Computed values

## θ-Al2O3 (space group C2/m), vacancy of Al next to interstitial H, charge +1, spin 3/2, on the Al site with 4 O at a mean 1.77 Å, about Cs symmetry, nucleus: Al with 6 O at 1.84 to 1.96 Å, part of the defect, 3.49 Å from the atom with the most spin
PBEsol on HSE06 geometries results
²⁷Al nuclear quadrupole coupling constant (NQCC): -6.86 MHz
∫(ρ↑ − ρ↓) dV over the atom's Voronoi cell: -0.011 electrons